formula & space group & system & method & calculated band gap [eV] \\
\hline
Ti4C2PSe & P-6m2 & (11-20) surface, 4.8 Å film & HSE06 & 0.00 \\
Ag$_{2}$Ba$_{4}$N & - & thin film exposing the (010) face, about 12 Å thick (on the ordered crystal's own axes), with Pb for the outermost Ba & PBEsol & 0.00 \\
CuHfSi$_{2}$ & P4/nmm, no. 129 & - & HSE06 & 0.00 \\
BaMnRhP2 & I-4m2 & (100) surface, 3.9 Å film & HSE06 & 0.00 \\